Computed values

When regular As-As bond + F, near the Al2O3/GaAs(001) interface, As-terminated (1.0 Å into the GaAs from interface 1, the upper As-terminated (001) face of GaAs against Al2O3) is calculated with HISS (remark: one site in one model; shallow levels aren't counted; the passivant doesn't stay bonded at the defect; the defect moves or rebonds away from this site; includes a wider rearrangement of the stack), the stable charge state across the GaAs band gap is -1 e.